Simulation summary

formula	system	functional	remark	result	observed
fcc Cu(110) with 7.4 × 10¹⁴ N atoms/cm², randomly deposited and annealed	average of 2 samples, 108 Å² surface supercell	r2SCAN meta-GGA	not checked against measurements	fraction of reflected electrons that keep their in-plane wavevector 0.23; fraction of electrons reflected into another band 0.00	-
rutile TiO2/HfO2 (100) superlattice	2 and 1 cation planes in turn, stress-free, space group Pnn2, the ideal rutile cell's axes	GGA-PBEsol	the same calculation in r2SCAN+rVV10 missed its lab check; the rutile cell can't hold a distortion that may lower it; the cell is polar, so this may be a frozen ferroelectric's response; undoped rutile TiO2 comes out much too soft	soft-mode frequency along a 177 cm-1; soft-mode frequency along b 158 cm-1; soft-mode frequency along c 248 cm-1; soft-mode share of the ionic permittivity along a 0.51; soft-mode share of the ionic permittivity along b 0.22; soft-mode share of the ionic permittivity along c 0.57	-
the aqueous equilibrium [Mn(H2O)6]²⁺ + C3H3N2⁻ ⇌ [Mn(C3H4N2)(OH)(H2O)4]⁺ + H2O	ligand, in any protonation state: pyrazole	ωB97M-V/SMD//B3LYP-D4 with 12 explicit outer waters	this method missed its lab check; the method's mean absolute error on like measurements is 1.8 log units	log10 of the binding constant at 25 °C 7.6; standard Gibbs energy of reaction at 25 °C -43.1 kJ/mol	-
Si dangling bond (backed by two Si and one O) near the interface of SiO2 on Si(001) (model 3)	0.7 Å into the Si from interface 2, total charge 0, reaction: Si• + H2O → Si-OH + H	r²SCAN + harmonic transition-state theory	one path at one site in one model; the released atom ends up bonded, not free; an end point may not be fully relaxed; only H's modes are counted, with one too many at the saddle; no tunnelling; not checked against measurements	kinetic isotope effect on the reverse rate, hydrogen over deuterium (at 125 °C) 0.4; kinetic isotope effect on the reverse rate, hydrogen over deuterium (at 400 °C) 0.6	-
the aqueous reaction CH3C(O)OOH + [Si(OH)(BH3)(SiH3)2]⁻ → CH3COOH + [Si(OH)(BH3)(SiH3)(OSiH3)]⁻	undissociated molecules at 1 mol/L in pure water, no explicit solvent	ωB97M-V/SMD//B3LYP-D4	checked against only a few measurements	Gibbs energy of reaction at 25 °C -526.0 kJ/mol; electronic energy of reaction -534.2 kJ/mol	-
gaseous WOF⁺	cation of: fluorooxotungsten	ωB97M-V//ωB97X-D3(BJ)	-	ground-state spin multiplicity 3	-
clean Ge(001)-(2×1) surface	reaction PH3(g) → PH2* + H* (dissociative adsorption) at the two atoms of one dimer (bare Ge and bare Ge), 2.56 nm² slab cell	r²SCAN+rVV10	this method missed its lab check on barriers	activation barrier (from the adsorbed state) 0.85 eV; transition-state energy (relative to the separated reactants) -0.19 eV; reverse barrier 1.38 eV	-
gas-phase reaction VCl3(NHMe) → VCl3 + NHMe	-	ωB97M(2)//PBE0-D3(BJ)	not checked against measurements	bond dissociation enthalpy at 298 K 304.4 kJ/mol	-
gaseous BHF2	-	PBE0-D3(BJ)	-	dipole moment 0.90 D; HOMO energy -10.88 eV; computed HOMO-LUMO gap 10.40 eV; zero-point energy 47.0 kJ/mol; standard entropy at 298 K 245 J/(mol K); harmonic wavenumber of the strongest infrared band 1438 cm-1	-
oxidative attack by aqueous H2O2 on the Ge–H bond of the Ge model cluster Ge(GeH3)F2-H	microsolvated by 3 additional waters, etchant at 1 mol L⁻¹, alternative to the lowest-energy path found, oxidation in a single step	ωB97M-V/C-PCM//B3LYP-D4	this method missed its lab check; a closed shell was kept, though an open one is lower; probably too high, as this functional overestimates saddles with a long O-O bond; ωB97M-V's barriers for Ge and SiGe are far above those from measured etch rates	Gibbs energy barrier at 25 °C (largest rise from the reactants or any minimum reached first) 174.7 kJ/mol	-
a-SiO2 with a surface OH coverage of 4.1 per nm²	reaction O-H* + HfI4 → O-HfI3* + HI at a full inhibitor layer of acetic acid (bound by AcOH + OH* → C2H3O2* + H2O; 3.4 per nm²), 1.45 nm² supercell, gas pressure 10 Pa	transition-state theory on r²SCAN+rVV10	not checked against measurements; a higher saddle may lie on the way; an unconfirmed saddle; one patch of a glass that a learned potential made; the slab has a lower form; with estimated vibrations	log10 of the net rate per site in s⁻¹, ignoring competing reactions (150 °C) 3.8; log10 of the net rate per site in s⁻¹, ignoring competing reactions (250 °C) 3.9; log10 of the net rate per site in s⁻¹, ignoring competing reactions (350 °C) 3.9	-
asymmetric 61.9° grain boundary (1 -5 5)/(-7 -1 1) (Σ17) in bcc Nb	-	PBEsol + Landauer transport	the same calculation in r2SCAN missed its lab check; may depend on the cell's size; may not be converged	specific resistance 0.652 fΩ m²; mean electron reflection probability (incident from the (1 -5 5) grain) 54.7 %; mean electron reflection probability (incident from the (-7 -1 1) grain) 56.3 %; Landauer conductance per area 0.8513 ×10¹⁵ S/m²	-
zinc blende gallium monophosphide	Ge(P) center	HSE06 hybrid DFT	not checked against measurements	transition level above valence band (0/-1) 0.40 eV; transition level below conduction band (0/-1) 1.86 eV	GaP (F-43m): defect level above the valence band = 0.265 eV (for Ge, acceptor); GaP (zincblende, F-43m): defect level above the valence band = 0.265 eV (for Ge, acceptor, P site)
pristine (-111) facet of m-HfO2	surface Hf atom (bonded to 6 O, and to N of the adsorbate; 1.1 Å below the adsorbate-free surface's top heavy atom) beside intact adsorbed aniline, at a coverage of 0.76/nm²	PBEsol ΔSCF on r²SCAN+rVV10 geometries	its lab check passed, but had no case like this; less sure for a transition metal in a compound	core-level Hf 4f7/2 binding-energy shift (relative to the substrate's own line) 0.14 eV	-
pseudomorphic Os on W(110)	-	RPBE	the same calculation in r2SCAN+rVV10 missed its lab check on wetting	energy per atom to add monolayer 1 from the unstrained bulk metal (negative if it wets) 0.06 eV; energy per atom to add monolayer 2 from the unstrained bulk metal 0.59 eV; energy per atom to add monolayer 3 from the unstrained bulk metal 0.41 eV; change in surface energy from the first monolayer, against the bulk metal 0.14 J/m²; binding energy per atom of the first monolayer against free atoms (positive if bound) 7.53 eV; energy per atom to bury the first monolayer under the substrate's top layer 0.58 eV	-
interfacial Cl at coincident Rh(111)/Ti(0001)	area per solute 1.00 nm², surface cell ratio 16:13, relative rotation 13.9°, residual Ti strain 1.6% / 1.6%	r2SCAN meta-GGA	not checked against measurements; an idealized interface, with no sites tried inside the Ti; a lower, rearranged form isn't counted; the conductor would break within itself first	free-surface segregation energy from a substitutional site in bulk Rh (negative if bound) (solute on the Rh fracture surface) -5.00 eV	-